Compound  Space group  Case  Method  Result
CaMoO3  Pnma, #62  bands: r2scan  constrained RPA (on r2SCAN's bands without spin)  U_cRPA (frontier d bands) 3.0 eV; cRPA Hund's coupling J for the frontier d bands 0.30 eV; cRPA U/W ratio of the frontier d bands 0.99; ion-to-ion electron-transfer cost over the orbitals' spread due to hopping 0.96
NaRuO3  Pnna, #52  -  r²SCAN  atomic volume 12 Å³ per atom
LiNiCrF6  P4_2nm, #102  -  r2SCAN+U  mass density 4.00 g/cc; energy relative to competing phases -15 meV atom⁻¹
CoF4  Cmce  -  r2SCAN+U  formation enthalpy -1.6 eV per atom